Within r²SCAN+rVV10, triclinic C16H20Mo6N6O22Zn in P-1 is found to have a pressure coefficient of the band gap dE_g/dP of -137 meV/GPa, a theoretical change in band gap per unit volumetric strain of 3.69 eV, a theoretical direct-gap volume deformation potential a_V of 3.72 eV and a bulk modulus of 27.0 GPa. Within DFT (r2SCAN), V2MoO8 in C2/m is found to have a pressure coefficient of the band gap dE_g/dP of -3.3 meV/GPa, a theoretical change in band gap per unit volumetric strain of 0.56 eV, a theoretical direct-gap volume deformation potential a_V of -2.01 eV and a bulk modulus of 168 GPa. Within DFT (r2SCAN), trigonal O6PdTeY in P-31c is found to have a pressure coefficient of the band gap dE_g/dP of -0.1 meV/GPa, a theoretical change in band gap per unit volumetric strain of 0.01 eV, a theoretical direct-gap volume deformation potential a_V of 0.06 eV, a slope of ln(magnetic moment) vs. ln(volume) of 0.11 and a bulk modulus of 147 GPa. Within r²SCAN+U, CuV3(PO4)4 in Pm is found to have a pressure coefficient of the band gap dE_g/dP of -22.2 meV/GPa, a theoretical change in band gap per unit volumetric strain of 1.27 eV, a theoretical direct-gap volume deformation potential a_V of 0.39 eV, a slope of ln(magnetic moment) vs. ln(volume) of 0.05 and a bulk modulus of 57.2 GPa. Within r²SCAN+rVV10, triclinic C24H40N2O4 in P-1 is found to have a pressure coefficient of the band gap dE_g/dP of -14.7 meV/GPa, a theoretical change in band gap per unit volumetric strain of 0.21 eV, a theoretical direct-gap volume deformation potential a_V of 0.21 eV and a bulk modulus of 14.1 GPa. Within DFT (r2SCAN), Tutton salt K2Mg(SeO4)2·6H2O is found to have a pressure coefficient of the band gap dE_g/dP of 74.0 meV/GPa, a theoretical change in band gap per unit volumetric strain of -1.88 eV, a theoretical direct-gap volume deformation potential a_V of -2.12 eV and a bulk modulus of 25.4 GPa. Within r²SCAN+rVV10, monoclinic BaGaLaSe4 in P21/m is found to have a pressure coefficient of the band gap dE_g/dP of -80.6 meV/GPa, a theoretical change in band gap per unit volumetric strain of 3.18 eV, a theoretical direct-gap volume deformation potential a_V of 3.37 eV and a bulk modulus of 39.5 GPa. Within r²SCAN+rVV10, monoclinic FRhSe in C2/m is found to have a pressure coefficient of the band gap dE_g/dP of -6.0 meV/GPa, a theoretical change in band gap per unit volumetric strain of 0.21 eV, a theoretical direct-gap volume deformation potential a_V of 0.34 eV and a bulk modulus of 35.7 GPa. ThV2O7·2H2O in P-1 was studied in DFT (r2SCAN), where its pressure coefficient of the band gap dE_g/dP equals 0.3 meV/GPa, its theoretical change in band gap per unit volumetric strain equals -0.01 eV, its theoretical direct-gap volume deformation potential a_V equals 0.21 eV and its bulk modulus equals 49.8 GPa. rhombohedral F6NiSc in R-3 was studied in r²SCAN+U, where its pressure coefficient of the band gap dE_g/dP equals -27.6 meV/GPa, its theoretical change in band gap per unit volumetric strain equals 0.52 eV, its theoretical direct-gap volume deformation potential a_V equals 0.60 eV, its slope of ln(magnetic moment) vs. ln(volume) equals -0.01 and its bulk modulus equals 18.9 GPa. Within r²SCAN+rVV10, trigonal PtSSe in P3m1 is found to have a pressure coefficient of the band gap dE_g/dP of -318 meV/GPa, a theoretical change in band gap per unit volumetric strain of 7.84 eV, a theoretical direct-gap volume deformation potential a_V of 3.44 eV and a bulk modulus of 24.6 GPa. Within r²SCAN+U, cubic F6K3Mo in Fm-3m is found to have a pressure coefficient of the band gap dE_g/dP of 37.3 meV/GPa, a theoretical change in band gap per unit volumetric strain of -1.49 eV, a theoretical direct-gap volume deformation potential a_V of -1.88 eV, a slope of ln(magnetic moment) vs. ln(volume) of 0.02 and a bulk modulus of 39.9 GPa. Bi(N3)3 in P-1 was studied in r²SCAN+rVV10, where its pressure coefficient of the band gap dE_g/dP equals -128 meV/GPa, its theoretical change in band gap per unit volumetric strain equals 3.12 eV, its theoretical direct-gap volume deformation potential a_V equals 2.73 eV and its bulk modulus equals 24.5 GPa. hexagonal La2O9Ti3 in P63/m was studied in DFT (r2SCAN), where its pressure coefficient of the band gap dE_g/dP equals -22.9 meV/GPa, its theoretical change in band gap per unit volumetric strain equals 1.12 eV and its bulk modulus equals 48.7 GPa. Within DFT (r2SCAN), orthorhombic GaNOZn in Pmc21 is found to have a pressure coefficient of the band gap dE_g/dP of 18.3 meV/GPa, a theoretical change in band gap per unit volumetric strain of -2.93 eV, a theoretical direct-gap volume deformation potential a_V of -3.04 eV and a bulk modulus of 160 GPa. rhombohedral Ba4CoO12Re2 in R-3m was studied in r²SCAN+U, where its pressure coefficient of the band gap dE_g/dP equals -25.3 meV/GPa, its theoretical change in band gap per unit volumetric strain equals 2.72 eV, its theoretical direct-gap volume deformation potential a_V equals 2.36 eV, its slope of ln(magnetic moment) vs. ln(volume) equals -0.06 and its bulk modulus equals 107 GPa. monoclinic Bi2NiO6Pd in P21/c was studied in r²SCAN+U, where its pressure coefficient of the band gap dE_g/dP equals -8.1 meV/GPa, its theoretical change in band gap per unit volumetric strain equals 0.88 eV, its theoretical direct-gap volume deformation potential a_V equals 1.19 eV, its slope of ln(magnetic moment) vs. ln(volume) equals 0.11 and its bulk modulus equals 109 GPa. Within DFT (r2SCAN), trigonal CoCs2H6Na in P-3m1 is found to have a pressure coefficient of the band gap dE_g/dP of 73.1 meV/GPa, a theoretical change in band gap per unit volumetric strain of -0.95 eV, a theoretical direct-gap volume deformation potential a_V of -0.92 eV and a bulk modulus of 13.0 GPa. Li3TaO4 in P2/c was studied in DFT (r2SCAN), where its pressure coefficient of the band gap dE_g/dP equals -8.3 meV/GPa, its theoretical change in band gap per unit volumetric strain equals 0.84 eV, its theoretical direct-gap volume deformation potential a_V equals 0.77 eV and its bulk modulus equals 101 GPa. monoclinic O6TiV2 in C2/m was studied in r²SCAN+U, where its pressure coefficient of the band gap dE_g/dP equals 2.6 meV/GPa, its theoretical change in band gap per unit volumetric strain equals -0.32 eV, its theoretical direct-gap volume deformation potential a_V equals 0.11 eV, its slope of ln(magnetic moment) vs. ln(volume) equals 0.25 and its bulk modulus equals 122 GPa. monoclinic F4V in P21/c was studied in r²SCAN+U+rVV10, where its pressure coefficient of the band gap dE_g/dP equals -18.1 meV/GPa, its theoretical change in band gap per unit volumetric strain equals 0.46 eV, its theoretical direct-gap volume deformation potential a_V equals -0.06 eV, its slope of ln(magnetic moment) vs. ln(volume) equals 0.03 and its bulk modulus equals 25.5 GPa. Within DFT (r2SCAN), monoclinic Ca3Ga2P4 in C2/c is found to have a pressure coefficient of the band gap dE_g/dP of -19.5 meV/GPa, a theoretical change in band gap per unit volumetric strain of 1.16 eV, a theoretical direct-gap volume deformation potential a_V of 2.02 eV and a bulk modulus of 59.7 GPa. orthorhombic CuKO4P in Cmce was studied in DFT (r2SCAN), where its pressure coefficient of the band gap dE_g/dP equals 6.0 meV/GPa, its theoretical change in band gap per unit volumetric strain equals -0.25 eV, its theoretical direct-gap volume deformation potential a_V equals 0.11 eV, its slope of ln(magnetic moment) vs. ln(volume) equals 0.07 and its bulk modulus equals 42.1 GPa. Ca2WO5 in P21/c was studied in DFT (r2SCAN), where its pressure coefficient of the band gap dE_g/dP equals -7.7 meV/GPa, its theoretical change in band gap per unit volumetric strain equals 0.93 eV, its theoretical direct-gap volume deformation potential a_V equals 0.93 eV and its bulk modulus equals 122 GPa.